[vdW-DF3-opt1] Mg₅Pd₆Sn [P2/m, monoclinic]: mean density of states in a window of roughly ±0.4 eV centred on EF = 0.389 states/eV per atom
[LDA] Ge3Bi2S6 [R3m]: mean density of states in a window of roughly ±0.4 eV centred on EF = 0.202 states/eV per atom
[rev-vdW-DF2] A15 Mo₃Pt, Sc_Mo center, 1-in-24 replacement: mean density of states in a window of roughly ±0.4 eV centred on EF = 1.012 states/eV per atom
[MS-PBEl] Mg2Ga2Al3 [C2/m]: mean density of states in a window of roughly ±0.4 eV centred on EF = 0.306 states/eV per atom
[PBEsol] Ti3NbC2N2 [Pm]: mean density of states in a window of roughly ±0.4 eV centred on EF = 0.350 states/eV per atom
[rSCAN] TiNb3 [P4/mmm], Sc substituting for Nb (next to 4 Nb and 4 Ti), 16.7% Sc: mean density of states in a window of roughly ±0.4 eV centred on EF = 1.441 states/eV per atom
[HISS] IrAl3 [P63/mmc], Cd substituting for Ir, 12.5% Cd: mean density of states in a window of roughly ±0.4 eV centred on EF = 0.223 states/eV per atom
[revTPSS] ordered Sn₀.₂₅Ge₀.₇₅ [R3̄m, rhombohedral], Al_Ge center (site 3 of 3), 16.7% Al substitution: mean density of states in a window of roughly ±0.4 eV centred on EF = 0.204 states/eV per atom
[r2SCAN+rVV10] Fe₄Pt [I4/m, tetragonal], Ga_Pt center, 1-in-5 replacement: mean density of states in a window of roughly ±0.4 eV centred on EF = 0.522 states/eV per atom, spin polarization around the Fermi energy = -44.08 %, total spin moment ms of the cell = 58.14 μ_B, maximum atom-resolved spin moment = 2.977 μ_B
[PBEsol] WPt₅ [R32, rhombohedral], neutral Pt_W center, supercell of 24 atoms: mean density of states in a window of roughly ±0.4 eV centred on EF = 0.954 states/eV per atom
[PBEsol] Ca2Au3Ga4Al [C222], Sn substituting for Ga (site 2 of 3), 1 in 12: mean density of states in a window of roughly ±0.4 eV centred on EF = 0.391 states/eV per atom
[OFR2] RhPdCu₆ [P4/mmm, tetragonal], neutral Rh_Cu center (next to 8 Cu, 2 Pd and 2 Rh), supercell of 32 atoms: mean density of states in a window of roughly ±0.4 eV centred on EF = 0.745 states/eV per atom
[HSE06] Ni₆AgS₈ [R3̄, rhombohedral], Br_S center (next to 1 Ag and 3 Ni), 1-in-16 replacement: mean density of states in a window of roughly ±0.4 eV centred on EF = 0.358 states/eV per atom
[r²SCAN] Ca₂TiPt₃Si₄ [P4̄m2, tetragonal], neutral Vac_Si center (site 1 of 3), supercell of 40 atoms: mean density of states in a window of roughly ±0.4 eV centred on EF = 0.458 states/eV per atom
[PBEsol] ZrTi₂N₄ [Cmcm, orthorhombic], Ta_Ti center, 1-in-12 replacement: mean density of states in a window of roughly ±0.4 eV centred on EF = 0.082 states/eV per atom
[PBEsol] In4TeS [C2/m]: mean density of states in a window of roughly ±0.4 eV centred on EF = 0.336 states/eV per atom
[PBEsol] La₂Rh₃CuGa₄ [P4̄m2, tetragonal], Pt_Rh center (4-fold site), 8.33% Pt substitution: mean density of states in a window of roughly ±0.4 eV centred on EF = 0.699 states/eV per atom
[HSE06] Ca2AgAl7 [C222], Zn substituting for Al (site 4 of 5), 1 in 21: mean density of states in a window of roughly ±0.4 eV centred on EF = 0.227 states/eV per atom
[HSE12] Ti₂Co₄Al₃ [P3̄m1, trigonal], Sn_Al center (14-fold site), 1-in-12 replacement: mean density of states in a window of roughly ±0.4 eV centred on EF = 0.232 states/eV per atom, spin polarization around the Fermi energy = 40.76 %, total spin moment ms of the cell = 21.3 μ_B, maximum atom-resolved spin moment = 1.828 μ_B
[AM05] antiperovskite Sc3InN [Pm-3m]: mean density of states in a window of roughly ±0.4 eV centred on EF = 0.451 states/eV per atom
[r²SCAN] Ag₄SbAs₃Se₄ [Pm, monoclinic]: mean density of states in a window of roughly ±0.4 eV centred on EF = 0.113 states/eV per atom, AgSbSe–AgAsSe mixing energy (Pnma endmembers as reference) = -1.094 meV per atom
[PBEsol] Hf₂CSn [R3̄m, rhombohedral], neutral Hfᵢ center, supercell of 28 atoms: mean density of states in a window of roughly ±0.4 eV centred on EF = 0.455 states/eV per atom
[mBEEF] V₁₂IrRh₃ [Fm3̄, cubic]: mean density of states in a window of roughly ±0.4 eV centred on EF = 0.836 states/eV per atom
[r²SCAN] NbMoN₂ [Pmma, orthorhombic], neutral Vac_Nb center, supercell of 32 atoms: mean density of states in a window of roughly ±0.4 eV centred on EF = 0.397 states/eV per atom
[r²SCAN] CaLa₃Pt₂ [Pmc2₁, orthorhombic]: mean density of states in a window of roughly ±0.4 eV centred on EF = 0.923 states/eV per atom
[PBEsol] MgRh₃B [Pm3̄m, cubic], neutral B_Rh center, supercell of 35 atoms: mean density of states in a window of roughly ±0.4 eV centred on EF = 0.728 states/eV per atom
[HSE12] B11 TiAu, Na_Ti center, 1-in-16 replacement: mean density of states in a window of roughly ±0.4 eV centred on EF = 0.418 states/eV per atom
[OFR2] Sc₃AsTe [P2₁/m, monoclinic], Bi_Sc center (12-fold site), 1-in-18 replacement: mean density of states in a window of roughly ±0.4 eV centred on EF = 0.743 states/eV per atom
[HSE03] MgScAu₂ [P6₃/mmc, hexagonal], neutral Mg_Sc center, supercell of 32 atoms: mean density of states in a window of roughly ±0.4 eV centred on EF = 0.459 states/eV per atom
[AM05] Hf₂ZrAlN [Cmc2₁, orthorhombic]: mean density of states in a window of roughly ±0.4 eV centred on EF = 0.543 states/eV per atom
[PBEsol] IrCu₇ [P4/mmm, tetragonal], neutral Vac_Cu center (site 3 of 4), supercell of 32 atoms: mean density of states in a window of roughly ±0.4 eV centred on EF = 0.627 states/eV per atom
[HSE06] TaSiTe [P4/nmm]: mean density of states in a window of roughly ±0.4 eV centred on EF = 0.355 states/eV per atom